Simulation summary

According to r2SCAN, CrNi5Ir2 in Pbam has a density of states at the Fermi level of 1.08 per eV per atom.

According to r2SCAN, Ir2NiV in No. 123 has a density of states at the Fermi level of 0.87 per eV per atom.

At the r2SCAN level, CaRhGe3 in I4mm shows a density of states at the Fermi level of 0.33 per eV per atom.

At the r²SCAN+rVV10 level, CuIn2Se4 in I-4 shows a density of states at the Fermi level of 0.68 per eV per atom.

According to r2SCAN, Ba2MgAg3Al4 in P-4m2 has a density of states at the Fermi level of 0.63 per eV per atom.

At the r2SCAN level, Zn8RuSc3 in No. 160 shows a density of states at the Fermi level of 0.45 per eV per atom.

At the r²SCAN+rVV10 level, CaLa2YSe4 in P2/m shows a density of states at the Fermi level of 0.46 per eV per atom.

According to r²SCAN+rVV10, As8Se3 in No. 166 has a density of states at the Fermi level of 0.087 per eV per atom.

At the r2SCAN level, Ga3V12P in No. 47 shows a density of states at the Fermi level of 1.07 per eV per atom.

At the r2SCAN level, RhMg3Y4 in No. 123 shows a density of states at the Fermi level of 0.78 per eV per atom.

According to r2SCAN, ordered TiGe0.5Si0.5 in No. 38 has a density of states at the Fermi level of 0.31 per eV per atom.

According to r2SCAN, GaZnTiHf in No. 119 has a density of states at the Fermi level of 0.59 per eV per atom.

At the r2SCAN level, SnGa2Au5La in No. 123 shows a density of states at the Fermi level of 0.38 per eV per atom.

At the r2SCAN level, Mg3Sb in I4/mmm shows a density of states at the Fermi level of 0.30 per eV per atom.

According to r²SCAN+rVV10, Pu2ThSe3 in No. 12 has a density of states at the Fermi level of 0.62 per eV per atom.

At the r2SCAN level, AlNbTi4 in No. 63 shows a density of states at the Fermi level of 0.39 per eV per atom.

According to r2SCAN, RuRh5Pt6 in Immm has a density of states at the Fermi level of 1.32 per eV per atom.

According to r2SCAN, Ga2Cu4Y3 in No. 12 has a density of states at the Fermi level of 0.66 per eV per atom.

At the r2SCAN level, Ir3RuFe4 in No. 139 shows a density of states at the Fermi level of 0.30 per eV per atom.

According to r²SCAN+rVV10, Pu2PaCs3Se6 in No. 12 has a density of states at the Fermi level of 0.83 per eV per atom.

According to r2SCAN, CaYIr in C2/m has a density of states at the Fermi level of 0.61 per eV per atom.

According to r2SCAN, Rh5Y2GeB2 in No. 127 has a density of states at the Fermi level of 0.19 per eV per atom.

According to r2SCAN, GaIrSr4 in No. 15 has a density of states at the Fermi level of 0.34 per eV per atom.

According to r2SCAN, In2AgLa3 in No. 164 has a density of states at the Fermi level of 0.87 per eV per atom.